Formula & Space group & Case & Functional & Remark & Static dielectric constant & lab value \\
\hline
Ba2SrCl6 & P-62m & - & PBEsol & - & 10.2 & - \\
hexagonal lanthanum sesquioxide & P$\bar{3}$m1, #164 & ε$_{biax}$ = +1% in the (11$\bar{2}$0) plane & PBEsol & - & 27.4 & unstrained La2O3 (P-3m1): static permittivity 30 (approximate value) \\
HfCs$_{2}$O$_{3}$ & Cmcm, #63 & - & r²SCAN+D3(BJ) & - & 11.8 & - \\
Al$_{7}$PSb$_{6}$ & I$\bar{4}$m2, #119 & - & PBEsol & doubtful & 13.4 & - \\
alpha-diboron trioxide & - & relaxed from P3121 & PBEsol & - & 5.6 & B2O3 (amorphous): static permittivity 3.2 (trace sodium oxide impurity) \\
GaAlPAs & P3m1 & -1.5% biaxial strain in the (0001) plane & PBEsol & doubtful & 12.3 & - \\
Al$_{5}$GaAs$_{6}$ & Pmm2, #25 & under 2 GPa pressure & PBEsol & doubtful & 11.9 & - \\
Zn$_{2}$MgO$_{3}$ & P3m1, #156 & - & PBEsol & doubtful & 8.4 & - \\
Sc2In2GaN5 & R-3m & - & PBEsol & - & 43.0 & - \\
weberite-type NbLa$_{3}$O$_{7}$ & Pnma, #62 & - & r2SCAN & - & 31.9 & - \\
Li2Ga2SiS6 & Cc & - & r²SCAN+D3(BJ)-ATM & - & 8.2 & - \\
dolomite (MgCaC$_{2}$O$_{6}$) & - & +1.6% strain applied along the [11$\bar{2}$0] axis & r2SCAN & - & 7.6 & unstrained MgCaC2O6 (dolomite, R-3): static permittivity 8 \\